{"compound": "PtAu4Ag4", "space_group": "I4/mmm", "method": "PET-OMat-S (machine-learned potential)", "Hill-averaged shear modulus GH [GPa]": 26.37, "aggregate Young's modulus Y (VRH) [GPa]": 73.77, "second-order elastic constant C11 [GPa]": 176.8, "second-order elastic constant C12 [GPa]": 87.37, "second-order elastic constant C13 [GPa]": 105.1, "second-order elastic constant C33 [GPa]": 144.5}
{"compound": "Zn3CdGe2Pb2As8", "space_group": "C2", "method": "PET-MAD-S 1.6 (machine-learned potential)", "Hill-averaged shear modulus GH [GPa]": 30.30, "aggregate Young's modulus Y (VRH) [GPa]": 77.61, "highest zone-center phonon frequency of the computed cell [cm-1]": 264.5, "E_mix (ref. Zn2GePbAs4 and Cd2GePbAs4, both I-42m) [meV per atom]": 4.581, "ν_VRH": 0.281, "polycrystalline longitudinal elastic wave velocity vl [km/s]": 4.055}
{"compound": "Sc2MoGa5", "space_group": "I4mm", "method": "PET-OMAD-S (machine-learned potential)", "Hill-averaged shear modulus GH [GPa]": 43.49, "aggregate Young's modulus Y (VRH) [GPa]": 114.8, "second-order elastic constant C11 [GPa]": 150.8, "second-order elastic constant C12 [GPa]": 87.16, "second-order elastic constant C13 [GPa]": 77.72, "second-order elastic constant C33 [GPa]": 173.8}
{"compound": "YCo2Ni2Sn6", "space_group": "Fmm2", "method": "MACE-MPA-0 (machine-learned potential)", "Hill-averaged shear modulus GH [GPa]": 40.22, "aggregate Young's modulus Y (VRH) [GPa]": 105.3, "highest zone-center phonon frequency of the computed cell [cm-1]": 231.8, "E_mix (ref. YCo4Sn6 and YNi4Sn6, both I-42m) [meV per atom]": -6.923, "ν_VRH": 0.309, "polycrystalline longitudinal elastic wave velocity vl [km/s]": 4.236}
{"compound": "NiTa2F12", "space_group": "P-1", "method": "rVV10", "Hill-averaged shear modulus GH [GPa]": 16.35, "aggregate Young's modulus Y (VRH) [GPa]": 39.50, "largest local magnetic moment (spin contribution) [Bohr magnetons]": 1.719, "ν_VRH": 0.208}
{"compound": "iron", "space_group": "Fm-3m", "method": "EAM (force field)", "Hill-averaged shear modulus GH [GPa]": 12.35, "aggregate Young's modulus Y (VRH) [GPa]": 34.32, "second-order elastic constant C11 [GPa]": 68.81, "second-order elastic constant C12 [GPa]": 43.04, "second-order elastic constant C44 [GPa]": 12.01, "ν_VRH": 0.389, "lab value": "Fe (alpha, bcc, Im-3m): shear modulus 80.26 GPa; Fe (bcc, Im-3m): Poisson's ratio 0.293; Fe (α, Im-3m): Young's modulus 210 GPa (293 K)"}
{"compound": "Cs2InCrI6", "space_group": "Fm-3m", "method": "PBEsol", "remark": "not the ground state", "Hill-averaged shear modulus GH [GPa]": 8.54, "aggregate Young's modulus Y (VRH) [GPa]": 22.09, "second-order elastic constant C11 [GPa]": 40.73, "second-order elastic constant C12 [GPa]": 6.45, "second-order elastic constant C44 [GPa]": 5.14, "largest local magnetic moment (spin contribution) [Bohr magnetons]": 3.076}
{"compound": "Ir2Ni5Ga", "space_group": "Fmmm", "method": "SevenNet-l3i5 (machine-learned potential)", "Hill-averaged shear modulus GH [GPa]": 71.22, "aggregate Young's modulus Y (VRH) [GPa]": 193.4, "ν_VRH": 0.357, "polycrystalline longitudinal elastic wave velocity vl [km/s]": 5.012, "isotropic aggregate VS [km/s]": 2.361, "Debye characteristic temperature from elastic data [K]": 344.1}
{"compound": "Ti4SiC2Sb", "space_group": "P-6m2", "method": "SevenNet-0 (machine-learned potential)", "Hill-averaged shear modulus GH [GPa]": 57.16, "aggregate Young's modulus Y (VRH) [GPa]": 151.3, "second-order elastic constant C11 [GPa]": 214.4, "second-order elastic constant C12 [GPa]": 110.8, "second-order elastic constant C13 [GPa]": 108.0, "second-order elastic constant C33 [GPa]": 204.1}
{"compound": "CoPt2Pd", "space_group": "P4/mmm", "method": "EAM (force field)", "Hill-averaged shear modulus GH [GPa]": 64.47, "aggregate Young's modulus Y (VRH) [GPa]": 178.2, "second-order elastic constant C11 [GPa]": 365.9, "second-order elastic constant C12 [GPa]": 188.3, "second-order elastic constant C13 [GPa]": 225.2, "second-order elastic constant C33 [GPa]": 273.2}
{"compound": "tellurium disulfide", "space_group": "C2", "method": "PET-OMAD-S+D3(BJ) (machine-learned potential)", "remark": "doubtful: this method may have relaxed the cell to another structure than the given one", "Hill-averaged shear modulus GH [GPa]": 20.02, "aggregate Young's modulus Y (VRH) [GPa]": 51.03}
{"compound": "Hf2Ta4Si3Ge", "space_group": "Amm2", "method": "PET-MAD-S 1.6 (machine-learned potential)", "Hill-averaged shear modulus GH [GPa]": 106.2, "aggregate Young's modulus Y (VRH) [GPa]": 262.2, "highest zone-center phonon frequency of the computed cell [cm-1]": 429.0, "E_mix (ref. HfTa2Si2 and HfTa2Ge2, both P4/mbm) [meV per atom]": -1.016, "ν_VRH": 0.235, "polycrystalline longitudinal elastic wave velocity vl [km/s]": 4.952}